Calculated properties

r²SCAN+rVV10 gives In-substituted GaN in the rocksalt structure (In cation-site fraction 4.17%) (stress-free, one quasi-random Ga46In2N48 cell) (remark: not checked against measurements) a lattice parameter a of 4.231 angstrom. DFT (r2SCAN) gives Cu4CaP2 in P42/mnm a lattice parameter a of 7.253 angstrom and a lattice parameter c of 3.770 angstrom. r²SCAN+rVV10 predicts that AlN:Zn,Si (25 and 25 cat%, respectively), layered hexagonal structure with the layers fixed flat (stress-free, one quasi-random Al24Zn12Si12N48 cell) (remark: not checked against measurements) has a lattice parameter a of 3.268 angstrom and a lattice constant c of 4.266 angstrom. r²SCAN+rVV10 gives rutile-type TiO2 ((111) film clamped to the lattice of RuO2, space group C2/m, the ideal rutile cell's axes a ≤ b) (remark: not checked against measurements) a lattice parameter a of 4.533 angstrom, a lattice constant b of 4.533 angstrom, a lattice parameter c of 2.983 angstrom, a cell volume per formula unit of 30.64 Å^3 and a maximum absolute deviation of the lattice angles α, β, γ from 90° of 1.7 degrees. hybrid DFT (HSE06) gives orthorhombic Pca2_1 ZrO2 with Gd and Ga on 3.12% and 3.12% of the cation sites and compensating V_O on 1.56% of the O sites (stress-free, one quasi-random Zr30GdGaO63 cell) (remark: not checked against measurements) a lattice parameter a of 5.265 angstrom, a b of 5.068 angstrom and a lattice constant c of 5.098 angstrom. DFT (LDA) predicts that the polar Pca2₁ phase of Hf0.5Zr0.5O2 with 12.5 cat.% Sc and compensating vacancies on 3.12% of O sites ((111) film at -2% biaxial strain, one quasi-random Hf14Zr14Sc4O62 cell) (remark: not checked against measurements; the polar phase is strongly distorted) has a lattice parameter a of 5.091 angstrom, a b of 4.990 angstrom and a lattice constant c of 5.022 angstrom. DFT (r2SCAN) predicts that rock salt Zn0.67Mg0.33O with uncompensated vacancies on 2.08% of the O sites (stress-free, one quasi-random Zn32Mg16O47 cell) (remark: not checked against measurements) has a lattice parameter a of 4.244 angstrom. DFT (LDA) gives Pca2₁ HfO2 with 6.25% Ti on the cation sites ((001) film at 0% biaxial strain, one quasi-random Hf30Ti2O64 cell) (remark: not checked against measurements) a lattice parameter a of 5.170 angstrom, a b of 4.958 angstrom and a lattice constant c of 4.982 angstrom.